| Crystal | Symmetry | Case | Theory | Remark | Result |
|---|---|---|---|---|---|
| PdPtMn₂ | F-43m | - | AM05 | not the ground state; doubtful: it includes the strain energy of another functional's geometry | E_f 0.06 eV per atom |
| ScYN2 | P4/mmm | - | PET-OMat-S (machine-learned potential) | - | E_f -1.80 eV per atom |
| Fe₂Co₃Pt | Cmmm | - | SCAN | doubtful: it includes the strain energy of another functional's geometry | E_f -0.22 eV per atom |
| InGa3N4 | P3m1 | - | PET-OMat-S (machine-learned potential) | without LO-TO splitting | top zone-centre optical mode 682 cm⁻¹ |
| GeSb2Se4 | - | sheet, -1.5% biaxial strain in its plane | DFT-LDA | doubtful | ionization energy 5.63 eV |
| Ti₂CN | R-3m | - | PET-OMat-S (machine-learned potential) | - | V/N 9.9 Å³/atom |
| Pt₄Ni₄Ge₃Si₅ | Pm | uniaxial strain ε = +1.2% along [010] | GGA-PBEsol | - | computed E_gap 0.00 eV |
| ZrCl₄ (zirconium tetrachloride) | P2/c | (010)-plane biaxial strain: +0.75% | PBE+D3(BJ) | - | strain energy 0.098 meV per atom; average in-plane stress (σ_xx + σ_yy)/2 (tensile > 0) 0.194 GPa |